## Sn2PtMg [Cmce]
r2SCAN meta-GGA results
formation energy per atom: -0.45 eV atom⁻¹

## AlZnNbSi [Imm2]
r2SCAN meta-GGA results
magnetic moment per atom: 0.00 μB per atom

## Bi2PdHfO6 [P21/c]
r2SCAN meta-GGA results
calculated direct band gap: 1.22 eV

## CuLuTe2 [R-3m]
r²SCAN+rVV10 results
average volume per atom: 25.4 Å³ per atom

## Mn2Li6ON2S [P4mm]
r2SCAN meta-GGA results
bulk elastic modulus: 75 GPa

## Zr2O6C [P-1]
r²SCAN+rVV10 results
magnetic moment per atom: 0.00 μB per atom

## Re8Ir8Cu7AgS32 [I-42m]
HSE06 hybrid DFT results
calculated E_gap with SO coupling: 0.97 eV
volumetric mass density: 8.10 g/cc
E_compound − E_competing phases: -2 meV/atom

## GaNa3As2 [Ibam], light: sun, lifetime: 1, gap: HSE06, bands: semilocal
a photovoltaic cell's simulation (drift-diffusion, with HSE06's gap and AMSET on r²SCAN's bands) results
solar cell efficiency: 13.7 %
PV cell open circuit voltage under solar irradiation: 0.65 V
Isc per watt of incident sunlight: 282 mA/W
fill factor under solar illumination: 75 %

## ordered Mg0.5Cd0.5Se [Pna2_1]
r²SCAN+rVV10 results
magnetic moment per atom: 0.00 μB per atom

## RbK2LiGe3Si [Pnma], (010) surface
r2SCAN meta-GGA results
surface formation energy: 0.34 J m-2

## zinc-blende gallium bismide [F-43m], spin-paired calculation
r²SCAN+rVV10 results
formation energy per atom: 0.01 eV atom⁻¹

## Ge2Se3 [P-31m], spin-paired calculation
r²SCAN+rVV10 results
calculated band gap: 1.22 eV
lab value: Ge2Se3 (amorphous): optical gap = 1.8 eV

## MnKTe2 [I-4m2]
r2SCAN meta-GGA results
modulus of rigidity (G): 9 GPa
elastic modulus: 23 GPa

## ordered Mg0.5Zn0.5Mn (110) [F-43m]
r2SCAN meta-GGA results
surface formation energy: 1.23 J m-2

## NiIr3Sb12 [R-3]
r2SCAN meta-GGA results
volumetric mass density: 8.64 g/cc
E_compound − E_competing phases: 25 meV/atom
atomisation energy per atom: 3.85 eV atom⁻¹
DOS at EF: 0.27 per eV per atom

## Ti6ThN2 [P2_12_12]
r2SCAN meta-GGA results
highest magnetic moment on any atom: 0.52 μB
Js: 0.00 T
unsigned degree of spin polarisation at EF: 0.00 %
FM stabilisation energy against the most favourable competing order: -5 meV per magnetic atom